Simulation summary

When I-42d SiO2(100) on R-3c GaF3(10-14) is calculated with r2SCAN+rVV10 with HSE06 band edges, the VBO (SiO$_{2}$ relative to GaF$_{3}$) is 2.11 eV and the CBO (SiO$_{2}$ relative to GaF$_{3}$) is 2.17 eV.

We ran r2SCAN+rVV10 on ScAuSn (110) [F-43m] on top of ZrO$_{2}$ (100) [P4$_{2}$/nmc] and found that its interfacial work of separation is 1.60 J/m^2, its shortest distance across the interface is 1.95 Å and its interface dipole is 1.30 eV.

We ran r2SCAN+rVV10 on P6/mmm VB2(10-11) on P63/m Si3N4(10-10) (remark: this method failed a lab check: work of separation) and found that its interfacial work of separation is 2.96 J/m^2.

When Pnnm RuSb2(010) on Fm-3m BaO(100) is calculated with r2SCAN+rVV10, the interfacial work of separation is 0.411 J/m^2, the shortest distance across the interface is 3.66 Å and the interface dipole is 1.46 eV.